Calculated properties

[LC-ωPBE-D3(BJ)/SMD//B3LYP-D4] the aqueous cleavage of the Si-H bond of SiH2(OH)-H by HF, 3 further explicit waters, etchant at 1 mol/L, associative path (remark: this method missed its lab check): G(reactant complex) − G(separated reactants) at 25 °C = 18.6 kJ/mol, Gibbs free energy of the intermediate (adduct) relative to the separated reactants at 25 °C = 53.2 kJ/mol, free energy of the Si–H cleavage/H-transfer transition state TS2 at 25 °C relative to the reactants at infinite separation = 65.3 kJ/mol, G_rel of the product complex (25 °C, reference: infinitely separated reactants) = -73.3 kJ/mol
[LC-ωPBE-D3(BJ)/SMD//B3LYP-D4] aqueous acid etch step on an oxidized Nb nitride surface (cluster NbO(OH)2-NHNbO(OH)2, Nb-N bond hydrolyzed with H3O⁺), 3 extra explicit H2O, [etchant] = 1 M, hydrolysis pathway (remark: this method missed its lab check; includes the metal's uptake of water; the metal may hold too few waters; forms with a further bridge, which can be much lower, were left out): G(reactant complex) − G(separated reactants) at 25 °C = -79.2 kJ/mol, transition-state Gibbs energy with respect to the separated reactants (Nb–N scission, 25 °C) = -52.4 kJ/mol, G_rel of the product complex (25 °C, reference: infinitely separated reactants) = -132.1 kJ/mol
[ωB97M-V/SMD//B3LYP-D4] HF-mediated Si-O bond rupture of Si(C(CH3)3)(OH)2-OSiH3 in aqueous solution, a cluster model of a low-dielectric-constant film or silane monolayer, 3 extra explicit H2O, [etchant] = 1 M, associative pathway (remark: this method missed its lab check): G(reactant complex) − G(separated reactants) at 25 °C = 20.3 kJ/mol, Gibbs free energy of the first transition state (Si-F bond formation and H transfer) relative to the separated reactants at 25 °C = 76.0 kJ/mol, ΔG for forming the first intermediate, an adduct, from the separate reactants at 25 °C = 69.8 kJ/mol, ΔG(IM2) relative to isolated reactants (adduct, T = 25 °C) = 56.8 kJ/mol, G_rel of the product complex (25 °C, reference: infinitely separated reactants) = 7.8 kJ/mol
[ωB97M-V/SMD//B3LYP-D4] aqueous cleavage of the Si-O bond of Si(OSiH3)3-OH (a cluster model of SiO2) by OH⁻ with N(CH3)4⁺, explicit solvation by 3 extra waters, 1 molar etchant in preassociated form, associative channel (remark: this method missed its lab check): G(reactant complex) − G(separated reactants) at 25 °C = -25.5 kJ/mol, Gibbs free energy of the first transition state (Si-O bond formation and H transfer) relative to the separated reactants at 25 °C = 39.0 kJ/mol, Gibbs free energy of the intermediate (adduct) relative to the separated reactants at 25 °C = -12.0 kJ/mol, free-energy change from the separated reactants to the second transition state (Si–O bond scission accompanied by hydrogen transfer) at 25 °C = 37.1 kJ/mol, G_rel of the product complex (25 °C, reference: infinitely separated reactants) = -26.4 kJ/mol
[PBE0-D3(BJ)/SMD//B3LYP-D4] H2PO4⁻ pathway for Si–O cleavage of the SiO_xN_y model cluster Si(NH2)3-OSiH3 in water, 3 extra explicit H2O, [etchant] = 1 M, associative pathway (remark: this method missed its lab check): G(reactant complex) − G(separated reactants) at 25 °C = 3.7 kJ/mol, Gibbs free energy of the first transition state (Si-O bond formation and H transfer) relative to the separated reactants at 25 °C = 33.0 kJ/mol, ΔG for forming the first intermediate, an adduct, from the separate reactants at 25 °C = -20.0 kJ/mol, ΔG‡(TS2, H transfer) measured from the separated reactants at 25 °C = -10.2 kJ/mol, ΔG(IM2) relative to isolated reactants (adduct, T = 25 °C) = -34.3 kJ/mol, Gibbs energy of the third reaction intermediate (adduct) minus the summed Gibbs energies of the individual reactants at 25 °C = -5.8 kJ/mol
[ωB97M-V/SMD//B3LYP-D4] cleavage of the Si–N bond of the silicon nitride cluster model Si(OH)3-NH2 by HF in aqueous solution, no further explicit waters, etchant at 1 mol/L, associative path (remark: this method missed its lab check): G(reactant complex) − G(separated reactants) at 25 °C = 1.5 kJ/mol, activation free energy from the separated reactants to the first transition state (Si–F bond formation) at 25 °C = 16.9 kJ/mol, Gibbs free energy of the intermediate (adduct) relative to the separated reactants at 25 °C = -74.4 kJ/mol, Gibbs free energy of TS2 (Si–N bond cleavage) relative to the separated reactants at 25 °C = -54.7 kJ/mol, G_rel of the product complex (25 °C, reference: infinitely separated reactants) = -66.8 kJ/mol
[PBE0-D3(BJ)/SMD//B3LYP-D4] reaction in which H2SO5 oxidises the Ge–Ge bond of the germanium model fragment GeH(OH)2-GeH3 in an aqueous medium, 3 additional explicit water molecules, 1 M preassociated etchant, stepwise oxidation (remark: this method missed its lab check): G(reactant complex) − G(separated reactants) at 25 °C = 6.5 kJ/mol, activation free energy from the separated reactants to the first transition state (Ge–O bond formation) at 25 °C = 35.7 kJ/mol, ΔG for forming the first intermediate, an adduct, from the separate reactants at 25 °C = 26.4 kJ/mol, ΔG‡(TS2, H transfer) measured from the separated reactants at 25 °C = 28.9 kJ/mol, ΔG(IM2) relative to isolated reactants (adduct, T = 25 °C) = 23.9 kJ/mol, Gibbs energy of the third transition state relative to the separated reactants (2 Ge-O bonds form, Ge-Ge breaks and O-O breaks, 25 °C) = 77.3 kJ/mol
[LC-ωPBE-D3(BJ)/SMD//B3LYP-D4] neutral Si–Ge bond hydrolysis in Si(GeH3)(OH)2–GeH3 (SiGe cluster model) in water, 1 extra explicit H2O, pure water, direct path, no adduct (remark: this method missed its lab check): G(reactant complex) − G(separated reactants) at 25 °C = 14.4 kJ/mol, Gibbs free energy of the first transition state (Si–O formation, Si–Ge cleavage and H transfer) relative to the separated reactants at 25 °C = 106.0 kJ/mol, relative Gibbs energy ΔG of the intermediate (bond cleaved, incoming group bound to the central atom, 25 °C, separated reactants as zero) = 101.8 kJ/mol, ΔG‡(TS2, H transfer) measured from the separated reactants at 25 °C = 101.1 kJ/mol, G_rel of the product complex (25 °C, reference: infinitely separated reactants) = -76.7 kJ/mol
[LC-ωPBE-D3(BJ)/SMD//B3LYP-D4] oxidation of the Si-Si bond of SiH2-Si by H2O2 with NH3 in water, on an edge of a ten-atom silicon cage capped with H as on a (100) face (cluster model), 3 additional explicit water molecules, 1 M preassociated etchant, stepwise oxidation (remark: this method missed its lab check): G(reactant complex) − G(separated reactants) at 25 °C = 23.7 kJ/mol, activation free energy from the separated reactants to the first transition state (Si–O bond formation) at 25 °C = 61.0 kJ/mol, Gibbs free energy of the intermediate (adduct) relative to the separated reactants at 25 °C = 54.1 kJ/mol, relative Gibbs energy of TS2 at 25 °C (forming Si-O, breaking Si-Si and O-O, transferring H, separated reactants = 0) = 109.8 kJ/mol, G_rel of the product complex (25 °C, reference: infinitely separated reactants) = -418.9 kJ/mol
[ωB97M-V/C-PCM//B3LYP-D4] Si-Ge bond oxidation by H2O2 + HCl in water (SiGe, cluster model SiH2(OH)-GeH3), 3 additional explicit water molecules, 1 M preassociated etchant, stepwise oxidation (remark: this method missed its lab check): G(reactant complex) − G(separated reactants) at 25 °C = 21.7 kJ/mol, Gibbs free energy of the first transition state (Si-O bond formation and 2 H transfers) relative to the separated reactants at 25 °C = 39.0 kJ/mol, Gibbs free energy of the intermediate (adduct) relative to the separated reactants at 25 °C = 34.5 kJ/mol, ΔG_TS2 relative to the separated reactants, concerted Ge-O formation, Si-Ge and O-O scission and 2 H transfers, 25 °C = 85.5 kJ/mol, G_rel of the product complex (25 °C, reference: infinitely separated reactants) = -452.0 kJ/mol
[r2SCAN-D4/SMD//B3LYP-D4] Nb–N bond scission by H3PO4(aq) in the NbO(OH)2-NHNbO(OH)2 cluster model of an oxidized Nb nitride surface, with 3 extra explicit water molecules and 1 M etchant, route where the new group first attaches to the metal (remark: this method missed its lab check; includes the metal's uptake of water; the metal may hold too few waters; forms with a further bridge, which can be much lower, were left out): G(reactant complex) − G(separated reactants) at 25 °C = -74.1 kJ/mol, activation free energy from the separated reactants to the first transition state (Nb–O bond formation) at 25 °C = -62.7 kJ/mol, relative Gibbs energy of intermediate 1 (bond intact, new group other than H2O on the metal center, 25 °C, separated reactants = 0) = -71.2 kJ/mol, ΔG‡(TS2, H transfer) measured from the separated reactants at 25 °C = -61.8 kJ/mol, ΔG of the second intermediate vs. separated reactants (bond intact, new ligand other than H2O on the metal, 25 °C) = -106.3 kJ/mol, ΔG‡ for Nb-N bond cleavage via TS3 measured from the separated reactants at 25 °C = -75.8 kJ/mol
[r2SCAN-D4/SMD//B3LYP-D4] Si–O bond cleavage in Si(OH)2F-OSiH3 (a cluster model of SiO2) by H3PO4 in aqueous solution, no further explicit waters, etchant at 1 mol/L, associative path (remark: this method missed its lab check): G(reactant complex) − G(separated reactants) at 25 °C = 8.6 kJ/mol, activation free energy from the separated reactants to the first transition state (Si–O bond formation) at 25 °C = 36.4 kJ/mol, ΔG for forming the first intermediate, an adduct, from the separate reactants at 25 °C = 30.0 kJ/mol, ΔG‡(TS2, H transfer) measured from the separated reactants at 25 °C = 52.2 kJ/mol, ΔG(IM2) relative to isolated reactants (adduct, T = 25 °C) = 53.0 kJ/mol, ΔG‡ for Si-O bond cleavage via TS3 measured from the separated reactants at 25 °C = 54.4 kJ/mol